Computed values

compound & system & theory & remark & Ir-C distance in the transition state (breaking bond) [Å] & magnitude of the transition state's imaginary frequency (rigid slab) [cm-1] & net Bader charge on the adsorbate in the transition state [e] & zero-point correction to the forward barrier [eV] \\
\hline
reaction Ir(Me-amd)(CO)2* → Ir(Me-amd)(CO)* + CO* on Ir(111) precovered with 5.6 CO per nm² & 1.61 nm² cell, Me-amd: N,N'-dimethylacetamidinate & rev-vdW-DF2 & the barrier may be too high, as the path starts above the reactants' lowest state & 2.28 & 74 & 0.02 & -0.04 \\